DFT results

We ran r²SCAN+rVV10 on MeNH2 adsorbed on amorphous HfO2 with 6.7 OH per nm² (coverage 0.84 per nm², intact) (remark: not checked against measurements; one small patch, and a learned potential made the glass) and found that its electronic adsorption energy ΔE_ads, exothermic negative is -1.26 eV.

We ran RPBE-D3//r²SCAN+rVV10 on ZrCl4 adsorbed on Si0.5Ge0.5(100), with OH on each dimer's Si and H on its Ge, on alternate sides of the row (coverage 0.82 per nm², intact) (remark: not checked against measurements; one random arrangement of the alloy) and found that its electronic adsorption energy ΔE_ads, exothermic negative is -1.01 eV.

When AlF2I adsorbed on NiAl(110) exposing both Al and Ni atoms is calculated with r²SCAN+rVV10//rev-vdW-DF2 (remark: the same calculation in rev-vdW-DF2 missed its lab check; a bond is so stretched that an adsorbate may be little more than its pieces), the adsorbate binding energy (negative = attractive) is -2.46 eV and the formation energy referenced to solid Al and gas-phase HF, HI and H2 is -5.93 eV.

We ran vdW-DF2 on BF3 at bare θ-TaN(0001) with Ta termination (intact molecule, surface coverage 1.12 nm^-2) (remark: the same calculation in r2SCAN+rVV10 missed its lab check; the surface is metastable, as it has a lower form) and found that its electronic adsorption energy ΔE_ads, exothermic negative is -0.86 eV.

We ran RPBE//rev-vdW-DF2 on AlI3 adsorbed on Al-terminated θ-CuAl2(001) precovered with 15.7 Al per nm² (1.46 nm² surface supercell) (remark: the same calculation in rev-vdW-DF2 missed its lab check on clean surfaces; an adsorbed state may be short-lived) and found that its adsorbate binding energy (negative = attractive) is -0.99 eV and its adsorption energy difference from the bare surface (positive if weaker) is 0.31 eV.

We ran r²SCAN+rVV10//rev-vdW-DF2 on HCl* on Si-terminated tetragonal MoSi2(112) with N* preadsorbed at 9.7 nm⁻² (1.24 nm² surface supercell) (remark: the same calculation in rev-vdW-DF2 missed its lab check on clean surfaces; the surface itself rearranges; an adsorbed state may be short-lived; only a state on top of the layer, and a chemisorbed one may have been missed; the layer has a lower arrangement that the search missed; may include a further rebuilding of the surface) and found that its adsorbate binding energy (negative = attractive) is -0.39 eV.

When ZnMe2 adsorbed on bare anatase TiO2(101) (intact molecule, surface coverage 0.86 nm^-2) is calculated with ωB97M-V//r²SCAN+rVV10 (remark: not checked against measurements), the electronic adsorption energy ΔE_ads, exothermic negative is -0.80 eV.

When AlMe3 adsorbed on TiN(111), with a full layer of O in the places of the next N, and H on one O in three (intact molecule, surface coverage 1.08 nm^-2) is calculated with vdW-DF2 (remark: not checked against measurements; an idealized termination; counts from the monomer, though the vapour can be largely dimers), the electronic adsorption energy ΔE_ads, exothermic negative is -1.22 eV.

When SF6 adsorbed on Si(100)-(2×1), with one OH and one H on each dimer, and every OH on the same side of the row (coverage 0.85 per nm², intact) is calculated with ωB97M-V//r²SCAN+rVV10 (remark: not checked against measurements; at best metastable, as a reacted form is lower in r2SCAN+rVV10), the electronic adsorption energy ΔE_ads, exothermic negative is -0.26 eV.

We ran rev-vdW-DF2//r²SCAN+rVV10 on AlCl3/diamond(111) with 1 ML of H atop the surface C atoms (intact molecule, surface coverage 1.14 nm^-2) (remark: not checked against measurements; counts from the monomer, though the vapour can be largely dimers) and found that its electronic adsorption energy ΔE_ads, exothermic negative is -0.41 eV.

When Si(CH3)3(OC(CH3)(CHC(CH3)(O))) adsorbed on the Mo(110) surface is calculated with rev-vdW-DF2 (remark: this method missed its lab check), the adsorbate binding energy (negative = attractive) is -3.37 eV and the formation energy referenced to gas-phase CH4, H2O, SiH4 and H2 is 2.33 eV.

We ran rev-vdW-DF2//r²SCAN+rVV10 on NH2/Ge(100)-(2×1)-H (one H bonded to each dimer atom) (intact molecule, surface coverage 0.78 nm^-2) (remark: not checked against measurements; at best metastable, as a reacted form is lower in r2SCAN+rVV10; a bond of the surface opens) and found that its electronic adsorption energy ΔE_ads, exothermic negative is -1.40 eV.